DFT results

Crystal  Symmetry  Method  Theoretical bandgap [eV]  experimental value
zinc-blende MgSe  F-43m  G0W0 with spin-orbit coupling  4.50  band gap 4.0 eV (zincblende)